DFT results

- gas-phase reaction [AlH2(OEt)]2 → 2 AlH2(OEt): ωB97M(2)//PBE0-D3(BJ) (remark: not checked against measurements) enthalpy change of dissociation at 298 K 244.7 kJ mol⁻¹
- gas-phase reaction [Ge(OEt)2]2 → 2 Ge(OEt)2: r2SCAN-D4//PBE0-D3(BJ) (remark: not checked against measurements) enthalpy change of dissociation at 298 K 104.9 kJ mol⁻¹
- gas-phase reaction [MgH2]2 → 2 MgH2: ωB97M(2)//PBE0-D3(BJ) (remark: not checked against measurements) enthalpy change of dissociation at 298 K 127.0 kJ mol⁻¹
- gas-phase reaction [ZnH(OH)]2 → 2 ZnH(OH): ωB97M-V//PBE0-D3(BJ) (remark: not checked against measurements) enthalpy change of dissociation at 298 K 153.3 kJ mol⁻¹, Gibbs free energy of reaction at 298 K and 1 bar 106 kJ mol⁻¹, Gibbs free energy of reaction at 500 K and 1 bar 74 kJ mol⁻¹, Gibbs free energy of reaction at 700 K and 1 bar 44 kJ mol⁻¹
- the gas-phase reaction [LuEt3]2 → 2 LuEt3: r2SCAN-D4//PBE0-D3(BJ) (remark: not checked against measurements) enthalpy change of dissociation at 298 K 211.5 kJ mol⁻¹
- the gas-phase reaction W2O4Cl4 → 2 WO2Cl2: CCSD(T)//PBE0-D3(BJ) (remark: not checked against measurements) ΔHd at 298 K (dissociation) 48.0 kJ mol⁻¹
- gas-phase reaction [GaH2Br]2 → 2 GaH2Br: ωB97M(2)//PBE0-D3(BJ) (remark: not checked against measurements) enthalpy change of dissociation at 298 K 99.9 kJ mol⁻¹
- the gas-phase reaction [YMe3]2 → 2 YMe3: r2SCAN-D4//PBE0-D3(BJ) (remark: not checked against measurements) enthalpy change of dissociation at 298 K 226.3 kJ mol⁻¹
- gas-phase reaction [Pb(OiPr)2]2 → 2 Pb(OiPr)2: r2SCAN-D4//PBE0-D3(BJ) (remark: not checked against measurements) enthalpy change of dissociation at 298 K 174.8 kJ mol⁻¹
- gas-phase reaction [CuEt]2 → 2 CuEt: ωB97M-V//PBE0-D3(BJ) in PySCF (remark: not checked against measurements; unsure, as CCSD(T) disagrees; the dimer is a loose pair) enthalpy change of dissociation at 298 K 112.6 kJ mol⁻¹
- gas-phase reaction [InCl2Br]2 → 2 InCl2Br: r2SCAN-D4//PBE0-D3(BJ) enthalpy change of dissociation at 298 K 124.4 kJ mol⁻¹
- gas-phase reaction [Al(iPr)3]2 → 2 Al(iPr)3: ωB97M(2)//PBE0-D3(BJ) enthalpy change of dissociation at 298 K 82.7 kJ mol⁻¹